DFT results

With PET-OMat-S (machine-learned potential), we obtain for Co₇Ni in Fm3̄m, cubic a formation energy of 0.01 eV/atom.
Calculations on Hf4Ti8Bi3Sb in Cm with PET-MAD-S 1.6 (machine-learned potential) yield a formation energy of -0.24 eV/atom.
Calculations on MgZn2Se2Te in Cm with DFT-LDA (remark: doubtful: it includes the strain energy of another functional's geometry) yield a formation energy of -0.72 eV/atom.
With PBEsol+D3, we obtain for Sr₂Ca₂Mg₂P₂BiSb in Cm, monoclinic (remark: doubtful: it includes the strain energy of another functional's geometry) a formation energy of -1.04 eV/atom.
Experimentally, In2Te (phase not stated) has a formation enthalpy of -19 kcal/mol (298 K). With DFT (PBEsol), we obtain for In₂Te in P3̄m1, trigonal a formation energy of -0.18 eV/atom.
Calculations on Sc₂CoIn in P4/mmm, tetragonal with r2SCAN meta-GGA yield a formation energy of -0.49 eV/atom.
With r2SCAN meta-GGA, we obtain for AgRh₃Ni₅ in Fmm2, orthorhombic a formation energy of 0.13 eV/atom.
Calculations on LaRhNiSnSb in P4/nmm, tetragonal with DFT (PBEsol) yield a formation energy of -0.78 eV/atom.
Calculations on Sc₅As₄S in I4/m, tetragonal with r2SCAN+SOC (remark: doubtful: it includes the strain energy of another functional's geometry) yield a formation energy of -1.75 eV/atom.
With PET-OMat-S (machine-learned potential), we obtain for GdFe₂B₂ in I4/mmm, tetragonal a formation energy of -0.42 eV/atom.
Calculations on Sc₆CuSe₂ in P6̄2m, hexagonal with r2SCAN meta-GGA yield a formation energy of -0.83 eV/atom.
With DFT (PBEsol), we obtain for Ru₄IrNiAl₄ in P4mm, tetragonal a formation energy of -0.47 eV/atom.
With WC, we obtain for MoRu₃Al₂ in Cmmm, orthorhombic (remark: doubtful: it includes the strain energy of another functional's geometry) a formation energy of -0.50 eV/atom.
Calculations on ordered Cd₀.₇₅Hg₀.₂₅Se in Amm2, orthorhombic with WC yield a formation energy of -0.44 eV/atom.
With r2SCAN+SOC, we obtain for CaLa₄N₄ in I4/m, tetragonal (remark: doubtful: it includes the strain energy of another functional's geometry) a formation energy of -1.31 eV/atom.
With DFT (PBEsol), we obtain for Pt₅Ag₃ in Cmmm, orthorhombic a formation energy of 0.04 eV/atom.
With rev-vdW-DF2, we obtain for Ba8CaSe3Te6 in P31m (remark: doubtful: it includes the strain energy of another functional's geometry) a formation energy of -1.90 eV/atom.
With r2SCAN+D3(BJ)+SOC, we obtain for Y₅RhAu₄ in P4/mmm, tetragonal (remark: doubtful: it includes the strain energy of another functional's geometry) a formation energy of -0.94 eV/atom.
Calculations on CaMgCu in P4/nmm, tetragonal with SG4 (remark: doubtful: it includes the strain energy of another functional's geometry) yield a formation energy of -0.05 eV/atom.
With HSE06 hybrid DFT, we obtain for MnFeCo₂ in P4/mmm, tetragonal a formation energy of -0.26 eV/atom.
With AM05, we obtain for Zr₂Nb₂Ta₄Si₃Ge in I4mm, tetragonal (remark: doubtful: it includes the strain energy of another functional's geometry) a formation energy of -0.61 eV/atom.
Calculations on RhAl8 in I4/mmm with rev-vdW-DF2 (remark: doubtful: it includes the strain energy of another functional's geometry) yield a formation energy of -0.21 eV/atom.
Calculations on BaMgCu in P4/nmm, tetragonal with OFR2 (remark: doubtful: it includes the strain energy of another functional's geometry) yield a formation energy of -0.02 eV/atom.
Calculations on Ti₃Ni₄Bi₄ in I4̄2m, tetragonal with r2SCAN meta-GGA yield a formation energy of -0.32 eV/atom.
With HSE06 hybrid DFT, we obtain for FeBi₂HfO₆ in P2₁/c, monoclinic a formation energy of -1.89 eV/atom.
Calculations on CaY₂InN in P4/mmm, tetragonal with r2SCAN meta-GGA yield a formation energy of -1.12 eV/atom.
With BEEF-vdW, we obtain for CoPd₂Sb₈ in P1̄, triclinic (remark: doubtful: it includes the strain energy of another functional's geometry) a formation energy of -0.08 eV/atom.
With PET-OMAD-S (machine-learned potential), we obtain for W4Os8GaSn3 in I4/mmm a formation energy of 0.23 eV/atom.
With SevenNet-0 (machine-learned potential), we obtain for Ca3ScCu3Au in I4/mmm a formation energy of -0.29 eV/atom.
With PET-OMAD-S+D3(BJ) (machine-learned potential), we obtain for Al2GaS3 in C2/m a formation energy of -0.83 eV/atom.
Calculations on K2NaNbSe4 in I-42m with MS2 (remark: doubtful: it includes the strain energy of another functional's geometry) yield a formation energy of -1.08 eV/atom.
With DFT (PBEsol), we obtain for ScRhPtSn in I4̄m2, tetragonal a formation energy of -0.91 eV/atom.